## (110)-oriented SrMnZrN3 surface [P21/m, #11], 9.0 Å thin film
HSE results
remark: doubtful
electron affinity χ: 2.37 eV

## (110)-oriented CsKSiH6 surface [F-43m, #216], 11.4 Å thin film
GGA-PBEsol results
electron affinity χ: 2.19 eV

## (100)-oriented BaCaCdPAs surface [Cmc21, #36], 6.5 Å thin film
HSE results
electron affinity χ: 2.93 eV

## B2CS [I-42d], (110) surface, 8.8 Å film
LDA results
electron affinity χ: 4.54 eV

## (11-20)-oriented BaSrPBr surface [R3m, #160], 9.0 Å thin film
MS0 results
electron affinity χ: 1.63 eV

## In2AsSb [I-42d], (110) surface, 11.2 Å film
r²SCAN results
electron affinity χ: 4.00 eV

## (11-20)-oriented LiLuSTe surface [P3m1, #156], 8.2 Å thin film
TASK results
electron affinity χ: 2.06 eV

## SrLaAuGe [F-43m], (110) surface, 10.6 Å film
r²SCAN results
electron affinity χ: 2.72 eV

## Hf2Pt2S3Se5, 2D sheet
HSEsol results
remark: doubtful
electron affinity χ: 4.80 eV

## (001)-oriented chromium antimony trisulfide surface [Pnma, #62], 18.8 Å thin film
r²SCAN results
electron affinity χ: 4.30 eV

## palladium(II) selenite, neutral Se monovacancy in a sheet, simulation box of 40 atoms
MS-PBEl results
remark: doubtful
electron affinity χ: 4.74 eV

## InGaO2 [R-3m], (11-20) surface, 6.0 Å film
HSE results
electron affinity χ: 4.30 eV

## (11-20)-oriented Mg2Zn3S3Te2 surface [R3m, #160], 4.1 Å thin film
WC results
electron affinity χ: 2.56 eV

## Te2Se, neutral Te monovacancy (3-fold site) in a sheet, simulation box of 48 atoms
r²SCAN results
remark: doubtful
electron affinity χ: 4.84 eV

## (10-11)-oriented calcium hafnium oxide surface [R-3, #148], 9.1 Å thin film
GGA-PBEsol results
electron affinity χ: 1.56 eV

## (11-20)-oriented MgPbSnS3 surface [P3m1, #156], 7.9 Å thin film
LDA results
electron affinity χ: 3.65 eV